First-principles data

According to r²SCAN+rVV10, monoclinic Mn2ON (Cm) has a density of 5.01 g/cm³, a cohesive energy of 4.81 eV per atom and an electronic density of states at the Fermi level N(EF) of 0.372 per eV per atom. According to r²SCAN, orthorhombic MoYB4 (Cmmm) has a density of 5.96 g/cm³, a cohesive energy of 6.42 eV per atom and an electronic density of states at the Fermi level N(EF) of 0.046 per eV per atom. At the r²SCAN level, monoclinic CrLi3Cs2Te4 (P21/m) shows a density of 4.39 g/cm³, an energy relative to competing phases of 49 meV atom⁻¹ and a cohesive energy of 2.88 eV per atom. At the r²SCAN+rVV10 level, cubic Rb2HfF6 (rubidium hexafluorohafnate(IV)) (Fm-3m) shows a density of 4.75 g/cm³, an energy relative to competing phases of 66 meV atom⁻¹ and a cohesive energy of 5.20 eV per atom. According to r²SCAN, orthorhombic V2USrO6 (Pmn21) has a density of 7.44 g/cm³, an energy relative to competing phases of 19 meV atom⁻¹ and a cohesive energy of 6.44 eV per atom. At the r²SCAN level, NaCuFe2Se4 (Cm) shows a density of 4.34 g/cm³ and a cohesive energy of 3.62 eV per atom. In experiments on K2ReCl6 (Fm-3m), the density is 3.34 g/cm³. At the HSE06 level, tetragonal K2ReCl6 (dipotassium hexachlororhenate) (P4/mmm) shows a density of 3.18 g/cm³. According to r²SCAN, orthorhombic Au2PtRb2 (Immm) has a density of 9.11 g/cm³, a cohesive energy of 3.04 eV per atom and an electronic density of states at the Fermi level N(EF) of 0.26 per eV per atom. When NaHF2 (R-3m) is measured, the density is 2.14 g/cm³. At the PBE level, tetragonal NaHF2 (sodium acid fluoride) (I4/m) shows a density of 1.42 g/cm³, an energy relative to competing phases of 41 meV atom⁻¹ and a cohesive energy of 3.63 eV per atom. According to PBE, L10 VIr (P4/mmm) has a density of 14.53 g/cm³, an energy relative to competing phases of 27 meV atom⁻¹, a cohesive energy of 6.86 eV per atom and an electronic density of states at the Fermi level N(EF) of 1.11 per eV per atom. According to r²SCAN+U, monoclinic VMnO4 (Cc) has a density of 4.47 g/cm³ and an energy relative to competing phases of 40 meV atom⁻¹. At the r²SCAN+rVV10 level, trigonal Be3LiNa2As3 (P3m1) shows a density of 3.22 g/cm³, an energy relative to competing phases of 18 meV atom⁻¹ and a cohesive energy of 3.27 eV per atom. According to r²SCAN, tetragonal Ga2NiZnS4 (I-4) has a density of 4.40 g/cm³, an energy relative to competing phases of 119 meV atom⁻¹ and a cohesive energy of 3.63 eV per atom. According to r²SCAN, trigonal EuB2O3F2 (P321) has a density of 5.55 g/cm³, an energy relative to competing phases of 67 meV atom⁻¹ and a cohesive energy of 6.17 eV per atom. According to r²SCAN+U, orthorhombic PdNiCsF5 (Imma) has a density of 5.07 g/cm³ and an energy relative to competing phases of -13 meV atom⁻¹. According to r²SCAN, LiScSi (P-62m) has a density of 2.59 g/cm³, a cohesive energy of 4.03 eV per atom and an electronic density of states at the Fermi level N(EF) of 0.098 per eV per atom. According to r²SCAN, tetragonal Rh6BaAs4 (I4/mmm) has a density of 8.82 g/cm³, an energy relative to competing phases of -4 meV atom⁻¹, a cohesive energy of 4.91 eV per atom and an electronic density of states at the Fermi level N(EF) of 0.31 per eV per atom. At the r²SCAN+rVV10 level, trigonal CaSr2Br6 (P321) shows a density of 3.61 g/cm³ and a cohesive energy of 4.00 eV per atom. At the r²SCAN+rVV10 level, KAg2SbS4 (I-42m) shows a density of 4.26 g/cm³, an energy relative to competing phases of 8 meV atom⁻¹ and a cohesive energy of 3.27 eV per atom. At the r²SCAN+U level, orthorhombic TiNiLi2O4 (Imma) shows a density of 4.31 g/cm³ and an energy relative to competing phases of 48 meV atom⁻¹. According to r²SCAN, orthorhombic In2NiBa7 (Imm2) has a density of 4.19 g/cm³, an energy relative to competing phases of 128 meV atom⁻¹, a cohesive energy of 2.52 eV per atom and an electronic density of states at the Fermi level N(EF) of 0.64 per eV per atom. According to r²SCAN+U, NiTc2O8 (P-3m1) has a density of 3.67 g/cm³ and an energy relative to competing phases of -107 meV atom⁻¹. According to r²SCAN+U, trigonal TaNi2La3O9 (P-3m1) has a density of 7.62 g/cm³ and an energy relative to competing phases of 87 meV atom⁻¹. At the r²SCAN level, CrFe2GaGe2 (Cmmm) shows a density of 6.93 g/cm³, a cohesive energy of 3.91 eV per atom and an electronic density of states at the Fermi level N(EF) of 0.463 per eV per atom. At the r²SCAN level, orthorhombic Ba2Tl2O5 (Pnma) shows a density of 7.67 g/cm³, an energy relative to competing phases of -21 meV atom⁻¹ and a cohesive energy of 4.26 eV per atom. According to r²SCAN+rVV10, orthorhombic BeBrF (C2221) has a density of 3.46 g/cm³, an energy relative to competing phases of 34 meV atom⁻¹ and a cohesive energy of 4.38 eV per atom. Experimentally, Na2SiO3 (Cmc21) has a density of 2.61 g/cm³ (298 K). At the r²SCAN level, orthorhombic Na2SiO3 (disodium metasilicate) (Cmc21) shows a density of 2.65 g/cm³, an energy relative to competing phases of -46 meV atom⁻¹ and a cohesive energy of 5.11 eV per atom. Experiment gives BaI2 (Pnma) a density of 5.1 g/cm³ (298 K) and a cohesive energy of 244.8 kcal/mol (298 K). According to PBE, orthorhombic barium diiodide has a density of 4.92 g/cm³, an energy relative to competing phases of 9 meV atom⁻¹ and a cohesive energy of 3.32 eV per atom. According to r²SCAN, cubic TlRh2Li (Fm-3m) has a density of 11.27 g/cm³, a cohesive energy of 3.69 eV per atom and an electronic density of states at the Fermi level N(EF) of 0.582 per eV per atom. At the r²SCAN+rVV10 level, monoclinic ScHoO2Cl2 (P21/m) shows a density of 5.31 g/cm³. According to r²SCAN, LiAgO2 (P42/mmc) has a density of 5.28 g/cm³, an energy relative to competing phases of -8 meV atom⁻¹ and a cohesive energy of 3.43 eV per atom. Experiment gives KAuO2 (Pmmm) a density of 7.06 g/cm³ (X-ray powder diffraction). According to PBE, orthorhombic KAuO2 (potassium aurate(III)) (Pmmm) has a density of 6.56 g/cm³, an energy relative to competing phases of 29 meV atom⁻¹ and a cohesive energy of 3.34 eV per atom.